formula, system, functional, remark, lower limit of log₁₀[r_uptake(H-terminated Si)/r_uptake(SiOCH)] at 250 °C, lower limit of log₁₀[r_uptake(H-terminated Si)/r_uptake(SiOCH)] at 400 °C, lower limit of log₁₀[r_uptake(H-terminated Si)/r_uptake(SiOCH)] at 550 °C, upper bound of log₁₀ of the uptake rate on hydrogen-terminated silicon relative to SiOCH at 250 °C, upper bound of log₁₀ of the uptake rate on hydrogen-terminated silicon relative to SiOCH at 400 °C, upper bound of log₁₀ of the uptake rate on hydrogen-terminated silicon relative to SiOCH at 550 °C
"Si(100)-(2×1), with one H on each dimer atom versus methylated amorphous SiO2 (a model of SiOCH), with 2.8 Si-CH3 and 1.4 OH per nm²", "initial uptake of SiH2I2 with no inhibitor, precursor at 10 Pa", transition-state theory on rev-vdW-DF2//r2SCAN+rVV10 (no better than guessing on published processes), "this method missed its lab check on sticking probabilities; first steps on ideal surfaces, not a film's selectivity; one patch of a glass that a learned potential made; the limits are for a further step that takes 1 s or no time; the slab may have a lower form; this approach missed its lab check on selectivity; uptake on H-terminated Si is rough", -5.4, -3.8, -2.7, -3.6, -2.4, -1.6